Computed values

Mo4W5Ir3Pt3Al9 (P1) was studied in PET-OMAD-S (machine-learned potential), where its vt (polycrystal) equals 2.542 km/s and its Debye temperature derived from elastic moduli equals 345.4 K. Within PBEsol, monoclinic ordered Mg₀.₂Cd₀.₂Zn₀.₆Te (Cm) is found to have a vt (polycrystal) of 1.851 km/s and a Debye temperature derived from elastic moduli of 198.4 K. Within PBEsol, PbCdSn2TeSe3 (Pmmm) is found to have a vt (polycrystal) of 1.915 km/s and a Debye temperature derived from elastic moduli of 212.3 K. monoclinic ordered Ca₂Al₀.₅Ga₁.₅O₅ (C2) was studied in MACE-MPA-0+D3(BJ) (machine-learned potential), where its vt (polycrystal) equals 3.979 km/s and its Debye temperature derived from elastic moduli equals 577.6 K. Within PET-OMat-S (machine-learned potential), rhombohedral ordered Mn₃Si₁.₅Ge₀.₅ (R3m) is found to have a vt (polycrystal) of 3.615 km/s and a Debye temperature derived from elastic moduli of 508.4 K. Within PBEsol, orthorhombic NaCaClBr₂ (Cmcm) is found to have a vt (polycrystal) of 1.622 km/s and a Debye temperature derived from elastic moduli of 180.6 K. orthorhombic TiRu₄Si₂Ge (Pmmm) was studied in MACE-MPA-0 (machine-learned potential), where its vt (polycrystal) equals 3.681 km/s and its Debye temperature derived from elastic moduli equals 517.5 K. monoclinic Rb₄Na₂BiAs (C2/m) was studied in PBEsol, where its vt (polycrystal) equals 1.464 km/s and its Debye temperature derived from elastic moduli equals 143.1 K.